compound	case	theory	Bader charge of the reacting Hf atom at the transition state [e]	Bader charge of the reacting Ti atom at the transition state [e]	Bader charge of the reacting H atom at the transition state [e]
hydroxylated monoclinic HfO₂(-111) with 2.3×10¹⁴ cm⁻² terminal and 2.3×10¹⁴ cm⁻² bridging OH groups	reaction O-Ti(OiPr)3* + H2O → O-Ti(OH)(OiPr)2* + iPrOH (co-reactant's ligand exchange; following O-H* + Ti(OiPr)4 → O-Ti(OiPr)3* + iPrOH; the grafted Ti is bonded to two O of the surface), 1.31 nm² simulation cell	r²SCAN+rVV10	2.75	2.25	0.64